TiSn2S6 (space group #162) by LDA (VWN) → computed band gap Eg 0.00 eV
Pb4SnSTe4 (space group #139), uniaxial strain ε = -0.8% along [001] by PET-OMAD-S (machine-learned potential) → strain energy 0.774 meV atom⁻¹, longitudinal stress in uniaxial tension (+) or compression (−) -0.993 GPa
Ti2PtS6 (space group #12), 6 GPa by r2SCAN+D3(BJ) (remark: doubtful: the gap is so narrow that the bands may be crossed or inverted) → computed lowest direct band-gap energy E_dir 0.109 eV
La2TaNbO8 (space group #3) by r2SCAN → formation enthalpy -3.52 eV per atom
CoPdSn6 (space group R-3) by rev-vdW-DF2 → electronic density of states near the Fermi level (within about 0.2 eV) 0.617 states/eV per atom
InBi (indium bismuthide) (space group #129), biaxial ε∥ = -3.6%, (100) plane by WC (remark: doubtful) → Fermi velocity averaged over the Fermi surface 6.166 10⁵ m/s
BaRu2Ge2 (space group #70), 4.5 GPa by PBEsol → computed band gap Eg 0.00 eV
rhombohedral Lu6MoO12 (space group #148) by PET-OMAD-S (machine-learned potential) (remark: without LO-TO splitting) → maximum zone-center phonon frequency (no LO-TO splitting) 718 cm^-1
C14H12N2O4 (space group #2) by HSE06+D3(BJ) (remark: doubtful) → hole eff. mass (directional harmonic avg.) 3.537 m_e
In3Ga3PSb5 (space group #6), uniaxial strain ε = +1.6% along [001] by r2SCAN → strain energy 2.063 meV atom⁻¹, longitudinal stress in uniaxial tension (+) or compression (−) 1.386 GPa
CdGa3 (space group #65), uniaxial strain ε = -1% along [010] by SevenNet-0 (machine-learned potential) → strain energy 0.008 meV atom⁻¹, longitudinal stress in uniaxial tension (+) or compression (−) -0.011 GPa
AlBPSb (space group #6) by r2SCAN (remark: doubtful: the k-mesh, or the interpolation on it, may be too coarse) → electronic density of states near the Fermi level (within about 0.2 eV) 0.089 states/eV per atom